Simulation summary

crystal	symmetry	system	theory	defect formation energy [eV]
Li14N6O3P2	P-3, no. 147	neutral O_i center, 25-atom cell, chemical potentials of the pure elements	r2SCAN	-0.88